We ran PBEsol+DMFT on substitutional Al on the Ga site in GaNiCoHf (F-43m, no. 216) (1 in every 8 substituted) and found that its highest long-lived on-site d-electron moment in the paramagnetic (PM) phase is 0.504 μ_B and its maximum short-time (τ = 0) d-shell moment is 1.464 μ_B. We ran PBEsol+DMFT on AgV4Te8 (F-43m, no. 216) and found that its highest long-lived on-site d-electron moment in the paramagnetic (PM) phase is 1.625 μ_B, its maximum short-time (τ = 0) d-shell moment is 2.387 μ_B and its quasiparticle mass enhancement factor m*/mb is 3.065. When a neutral Al vacancy in AlV2N (R-3m, no. 166) (28 atoms per supercell) is calculated with PBEsol+DMFT, the highest long-lived on-site d-electron moment in the paramagnetic (PM) phase is 0.359 μ_B and the maximum short-time (τ = 0) d-shell moment is 1.868 μ_B. When a (10-11) film of Fe2BaH6 (roughly 9 angstroms thick, using the ordered phase's crystallographic axes, outermost hydrogen atoms replaced by fluorine) is calculated with PBEsol+DMFT, the highest long-lived on-site d-electron moment in the paramagnetic (PM) phase is 3.125 μ_B and the maximum short-time (τ = 0) d-shell moment is 3.250 μ_B. When Co substituting for Cu in IrCu2 (P-3m1) (1 in 18) is calculated with PBEsol+DMFT, the highest long-lived on-site d-electron moment in the paramagnetic (PM) phase is 1.204 μ_B and the maximum short-time (τ = 0) d-shell moment is 1.694 μ_B. We ran PBEsol+DMFT on Ta2CrRu3 (R-3m) and found that its highest long-lived on-site d-electron moment in the paramagnetic (PM) phase is 0.284 μ_B, its maximum short-time (τ = 0) d-shell moment is 2.012 μ_B and its quasiparticle mass enhancement factor m*/mb is 1.145. We ran PBEsol+DMFT on ilmenite-type NbLiO3 (R-3, no. 148) and found that its highest long-lived on-site d-electron moment in the paramagnetic (PM) phase is 0.037 μ_B and its maximum short-time (τ = 0) d-shell moment is 1.366 μ_B. We ran PBEsol+DMFT on Co3Cu (P-6m2) and found that its highest long-lived on-site d-electron moment in the paramagnetic (PM) phase is 0.999 μ_B and its maximum short-time (τ = 0) d-shell moment is 1.636 μ_B. We ran PBEsol+DMFT on BiNiTe (100) (Pmn2_1, no. 31) (t_film = 11.9 Å) and found that its highest long-lived on-site d-electron moment in the paramagnetic (PM) phase is 0.127 μ_B, its maximum short-time (τ = 0) d-shell moment is 0.985 μ_B and its quasiparticle mass enhancement factor m*/mb is 1.228. We ran PBEsol+DMFT on MnPbMg2O6 (R3, no. 146) and found that its highest long-lived on-site d-electron moment in the paramagnetic (PM) phase is 2.976 μ_B and its maximum short-time (τ = 0) d-shell moment is 3.181 μ_B. We ran PBEsol+DMFT on Heusler Fe2MnSi and found that its highest long-lived on-site d-electron moment in the paramagnetic (PM) phase is 2.661 μ_B and its maximum short-time (τ = 0) d-shell moment is 3.007 μ_B. We ran PBEsol+DMFT on IrRuBaAs2 (100) (I-4m2, no. 119) (t_film = 4.1 Å) and found that its highest long-lived on-site d-electron moment in the paramagnetic (PM) phase is 0.112 μ_B, its maximum short-time (τ = 0) d-shell moment is 1.487 μ_B and its quasiparticle mass enhancement factor m*/mb is 1.072. When a (111) film of In2Ti6N (roughly 10 angstroms thick, using the ordered phase's crystallographic axes, outermost indium atoms replaced by iron) is calculated with PBEsol+DMFT, the highest long-lived on-site d-electron moment in the paramagnetic (PM) phase is 0.374 μ_B, the maximum short-time (τ = 0) d-shell moment is 1.850 μ_B and the quasiparticle mass enhancement factor m*/mb is 1.347. When substitutional Al on the Co site in SnCoCuS4 (Imma, no. 74) (1 in every 4 substituted) is calculated with PBEsol+DMFT, the highest long-lived on-site d-electron moment in the paramagnetic (PM) phase is 0.098 μ_B and the maximum short-time (τ = 0) d-shell moment is 1.295 μ_B. When pyrite-type RhO2 (111) (t_film = 8.3 Å) is calculated with PBEsol+DMFT, the highest long-lived on-site d-electron moment in the paramagnetic (PM) phase is 0.419 μ_B, the maximum short-time (τ = 0) d-shell moment is 1.596 μ_B and the quasiparticle mass enhancement factor m*/mb is 1.211. We ran PBEsol+DMFT on HfFeMnSi2 (I-4m2, no. 119) and found that its highest long-lived on-site d-electron moment in the paramagnetic (PM) phase is 2.470 μ_B and its maximum short-time (τ = 0) d-shell moment is 2.876 μ_B.